Simulation summary

Compound & Theory & Remark & Result \\
\hline
Ta$_{0.38}$Si$_{0.37}$Y$_{0.25}$O$_{x}$N$_{y}$ glass (N/(N+O) = 0.4) & a learned potential & - & density 5.760 g/cc; atomic number density 74.00 atoms/nm³; mean cation coordination number 5.188 \\
Si$_{0.5}$La$_{0.4}$Ti$_{0.1}$O$_{1.8}$ glass & r2SCAN+rVV10 & a learned potential made the glass & density 4.314 g/cc; E 72.7 GPa; mean cation coordination number 5.45; mean bond length 2.133 Å; energy of formation ΔE$_{f}$ -3.36 eV/atom \\
Ge$_{12}$S$_{45}$Sn$_{5}$Te$_{38}$ glass & r2SCAN with HSE06's shift & a learned potential made the glass; this method failed a lab check: Tauc gap, between like materials & theoretical optical band gap E$_{g}$ from the Tauc plot 1.03 eV \\
Ge$_{0.3}$Ga$_{0.25}$Sn$_{0.25}$W$_{0.2}$O$_{2.075}$ glass & r2SCAN with HSE06's shift & a learned potential made the glass & theoretical optical band gap E$_{g}$ from the Tauc plot 4.00 eV; refractive index at a wavelength of 633 nm 1.847 \\
B$_{0.51}$Si$_{0.49}$O$_{x}$N$_{y}$ glass (N/(N+O) = 0.3) & r2SCAN & a learned potential made the glass & total dielectric constant (electronic + ionic) 4.18 \\
glassy B$_{34}$Fe$_{57}$Nb$_{9}$ & r2SCAN & a learned potential made the glass & density 7.189 g/cc; mean coordination 11.7; mean bond length 2.429 Å; energy of formation ΔE$_{f}$ -0.0631 eV/atom \\
Ge$_{5}$S$_{40}$Se$_{55}$ glass & r2SCAN & a learned potential made the glass & total dielectric constant (electronic + ionic) 6.06 \\
amorphous Si77K14Mg9 oxide & r2SCAN & a learned potential made the glass & total dielectric constant (electronic + ionic) 5.07 \\
amorphous Ge8Se50Te42 & r2SCAN with HSE06's shift & a learned potential made the glass & refractive index at a wavelength of 1550 nm 3.695 \\
H$_{0.5}$B$_{0.2}$N$_{0.18}$C$_{0.12}$ glass (2.376 g/cc) & r2SCAN with HSE06's shift & a learned potential made the glass; this method failed a lab check: refractive index & refractive index at a wavelength of 633 nm 2.109 \\
Ge$_{5}$Se$_{65}$Te$_{30}$ glass & r2SCAN with HSE06's shift & a learned potential made the glass & refractive index at a wavelength of 1550 nm 3.531 \\
Si$_{0.5}$K$_{0.3}$B$_{0.13}$Na$_{0.07}$O$_{1.38}$ glass & r2SCAN & a learned potential made the glass & total dielectric constant (electronic + ionic) 5.53 \\